[HSE06@PBE] ordered Hf0.5Zr0.5SiO4 (space group I-4m2), neutral Hf-on-Si antisite defect (site 2 of 2), 36-atom cell: computed widest gap near the Fermi level = 6.828 eV, computed gap between filled and empty levels = 6.828 eV
[DFT-LDA] ordered Si0.5Ge0.5 (space group C2/m): computed widest gap near the Fermi level = 0.513 eV, computed gap between filled and empty levels = 0.513 eV [expt.: Si0.5Ge0.5 (alloy, amorphous): optical gap = 1.43 eV (film, hydrogenated a-Si,Ge:H, about 50 at.% Ge, magnetron sputtered, Tauc plot)]
[hybrid DFT (HSE06)] antimony(III) telluride (Sb2Te3), neutral Sb-on-Te antisite defect (3-fold site) in a sheet, 35-atom cell: computed widest gap near the Fermi level = 0.799 eV, computed gap between filled and empty levels = 0.000 eV, largest spin moment on one atom = 0.071 μB
[r²SCAN+rVV10] TiSi2O6 (space group C2), neutral Si-on-Ti antisite defect, 36-atom cell: computed widest gap near the Fermi level = 4.878 eV, computed gap between filled and empty levels = 4.878 eV